| Formula | Method | Remark | Result |
|---|---|---|---|
| amorphous Te78S17Ag5 | r2SCAN+rVV10 | a learned potential made the glass | mass density 5.512 g cm⁻³; Young's modulus 20.5 GPa; average number of nearest neighbors per atom 2.52; mean bond length 2.753 Å; formation energy per atom (E_form) 0.118 eV atom⁻¹ |
| Co70P15Zr15 glass | r²SCAN | a learned potential made the glass | mass density 7.923 g cm⁻³; average number of nearest neighbors per atom 12.1; mean bond length 2.595 Å; formation energy per atom (E_form) -0.250 eV atom⁻¹ |
| amorphous Zr0.58Hf0.42O1.22N0.52 | r2SCAN+rVV10 | a learned potential made the glass | mass density 7.473 g cm⁻³; Young's modulus 158 GPa; avg. CN of cations 6.23; mean bond length 2.149 Å; formation energy per atom (E_form) -3.05 eV atom⁻¹ |
| amorphous SiO1.66N0.23 | a learned potential | - | mass density 2.332 g cm⁻³; number density 70.10 atoms/nm³; cation coordination number (average) 3.993 |
| amorphous SnO2-In2O3-MgO (22.7 mol% In2O3 and 11 mol% MgO, balance SnO2) | r2SCAN+rVV10 | a learned potential made the glass | mass density 6.536 g cm⁻³; Young's modulus 124 GPa; avg. CN of cations 5.77; mean bond length 2.102 Å; formation energy per atom (E_form) -1.85 eV atom⁻¹ |
| amorphous Y2O3-doped HfO2 (11.7 mol% Y2O3) | r2SCAN+rVV10 | a learned potential made the glass | mass density 8.587 g cm⁻³; Young's modulus 149 GPa; avg. CN of cations 6.44; mean bond length 2.156 Å; formation energy per atom (E_form) -3.77 eV atom⁻¹ |
| amorphous In0.46Zn0.32Sn0.22O1.45 | r2SCAN+rVV10 | a learned potential made the glass | mass density 6.434 g cm⁻³; Young's modulus 99.6 GPa; avg. CN of cations 5.16; mean bond length 2.089 Å; formation energy per atom (E_form) -1.71 eV atom⁻¹ |
| amorphous In2O3-SnO2-SiO2 (40.8 mol% In2O3 and 8.5 mol% SiO2, balance SnO2) | r2SCAN+rVV10 | a learned potential made the glass | mass density 6.527 g cm⁻³; Young's modulus 110 GPa; avg. CN of cations 5.60; mean bond length 2.101 Å; formation energy per atom (E_form) -1.84 eV atom⁻¹ |